We ran r²SCAN on Ca3Fe2O7 (space group P2_1) and found that its modulus of rigidity is 68 GPa and its Young's modulus E is 176 GPa.
When KSrAg2Sb2 (space group P-3m1) is calculated with r²SCAN, the r2SCAN electron-phonon resistivity at 300 K in the lowest-resistivity direction is 12.74 μΩ·cm, the resistivity ratio of the least conductive to the most conductive direction at the r2SCAN level is 670.69, the phonon-limited resistivity at 77 K from the Ziman formula (r2SCAN) is 3.77 μΩ·cm, the r2SCAN relative temperature coefficient of the electron-phonon resistivity, d(ln ρ)/dT, at 300 K is 0.348 % per K, the Drude relaxation time at 300 K (r2SCAN) is 22.2 fs and the unscreened plasma frequency ωp from the r²SCAN functional is 3.40 eV.
We ran HSE06 on Zn2BeS3 (space group P-4m2) and found that its total magnetic moment per atom is 0.00 μ_B/atom.
We ran r²SCAN on Ba5CaP3 (space group P31m) and found that its density is 3.11 g/cm3, its ΔE vs. competing phases is 44 meV/atom, its atomisation energy per atom is 3.52 eV/atom and its density of states at the Fermi level is 0.45 per eV per atom.
When ThIrSn (space group P-62m) is calculated with LDA, the total magnetic moment per atom is 0.00 μ_B/atom.
We ran r2SCAN+DMFT at 600 K with a fixed double counting on CaFe2As2 (space group P-3m1) (double counting: fixed, bands: r2scan, kelvin: 600) and found that its resistivity change with the assumed scattering rate scaled by 0.1 is 2 %, its DMFT power factor in the paramagnetic state at 600 K is 0.7 μW/(cm K²) and its paramagnetic-state electron thermal conductivity at 600 K from dynamical mean-field theory is 3.9 W/m·K.
We ran r²SCAN on Y3CO (space group Fddd) and found that its modulus of rigidity is 61 GPa and its Young's modulus E is 152 GPa.
When B2 HfPt (space group Pm-3m) is calculated with r²SCAN, the heat of formation is -1.04 eV/atom. In experiments on HfPt (phase not stated), the formation enthalpy is -226.7 kJ/mol (crystal structure not reported).
We ran r²SCAN on the (20-21) surface of PrZn3P3 (space group P63/mmc) (remark: may be polar) and found that its surface energy is 0.78 J/m2.
When PtGaIrSiS2 (space group P2_1) (gap: HSE06, wavelength: 230, thickness: 500) is calculated with r2SCAN with independent particles and HSE06's gap, at long wavelengths, the static refractive index in the independent-particle approximation is 3.67 and the static birefringence Δn (IPA) is 0.210.
We ran r2SCAN+rVV10 on HfGeSi (space group Cmcm) and found that its signed spin polarisation of the current (majority +, minority −) is 0.00 %, its rms Fermi velocity is 7.06 10⁵ m/s, its lowest plasma frequency ωp along any direction is 2.52 eV, its bulk resistivity times mean free path, ρ0λ is 22.4 10⁻¹⁶ Ω m², its ρ × λ (best axis) is 16.9 10⁻¹⁶ Ω m² and its ρ0λ along the worst transport axis is 43.5 10⁻¹⁶ Ω m².
We ran r²SCAN on LiLaMg2(001) (space group P4_2/mmc) and found that its surface energy is 0.84 J/m2.
We ran r²SCAN on zinc-blende GaN (space group F-43m) and found that its κ_lat along the a axis at 300 K from the phonon Boltzmann equation in r2SCAN is 224.11 W/m·K, its r2SCAN lattice thermal conductivity κL in the b direction at 300 K from the phonon Boltzmann equation is 224.11 W/m·K, its lattice thermal conductivity along the c axis at 300 K (BTE, r2SCAN) is 224.11 W/m·K, its r2SCAN BTE mean free path Λ50 at 50% thermal conductivity accumulation at 300 K is 291.0 nm, its average lattice thermal conductivity κL at 300 K without isotope scattering (Boltzmann transport equation, r2SCAN) is 323.23 W/m·K and its Γ_4ph/Γ_total of heat-carrying phonons at 300 K (r2SCAN, BTE) is 6.0 %. When GaN (P63mc) is measured, the thermal conductivity is 2 W/(cm K) (single crystal, 1e+18 carriers per cm³, in the basal plane, 298 K, n-type, laser flash) and the thermal conductivity is 200 W/(m K) (along c).
When wurtzite MgO (space group P63mc) is calculated with r²SCAN, the density is 2.84 g/cm3, the ΔE vs. competing phases is 114 meV/atom and the atomisation energy per atom is 5.13 eV/atom. Measurements on MgO (Fm-3m) find a cohesive energy of 5.2 eV per atom (from formation heats). Measurements on MgO (magnesia, Fm-3m) find a density of 3.58 g/cm³.
When HgTiMoO6 (space group Pbcn) is calculated with r2SCANh (remark: without LO-TO splitting), the highest-frequency Γ mode without LO–TO splitting is 892 cm⁻¹.
We ran r²SCAN on NaCu3TiSe4 (space group P-43m) (temperature: 300) and found that its lattice thermal conductivity along the c axis at 300 K (BTE, r2SCAN) is 1.59 W/m·K.